Ti4W in P2_1/m, (001) slab, 13.8 Å slab | HSE06 | calculated VBM–CBM gap 0.00 eV
MgCaO2 in Pmmn | HSE06 | calculated VBM–CBM gap 5.94 eV
ZnCdGa in P4/nmm | HSE06 | calculated VBM–CBM gap 0.00 eV
ferric oxide in R-3c | r2SCAN (remark: doubtful: the run may have ended in a false, metastable or unconverged electronic or spin state) | calculated VBM–CBM gap 0.00 eV; vs observed: band gap = 2.1 eV (α, corundum type)
NiAu2Sb6 in P-31m, (11-20) slab, 6.8 Å slab | HSE06 (remark: doubtful: the gap is so narrow that the bands may be crossed or inverted) | calculated VBM–CBM gap 0.07 eV
CaAl2Te4 in P4/nbm | HSE03 | calculated VBM–CBM gap 1.81 eV
Ba4SbI5 in C2/m | r2SCAN | calculated VBM–CBM gap 1.69 eV
MgCdS2 in Pna2_1, (100) slab, 10.6 Å slab | LDA | calculated VBM–CBM gap 2.12 eV
LaPbSbO6 in P312, (11-20) slab, 5.5 Å slab | r2SCAN+rVV10 | calculated VBM–CBM gap 2.09 eV
Mg3Ir2PdIn3 in P-62m, (10-10) slab, 19.9 Å slab | HSE06 | calculated VBM–CBM gap 0.00 eV
Cu2CdSiSe3Te in Cm, (010) surface, 8.2 Å film | HSEsol | calculated VBM–CBM gap 2.23 eV
BaVAsO6 in P312, (11-20) slab, 5.0 Å slab | PBEsol | calculated VBM–CBM gap 2.90 eV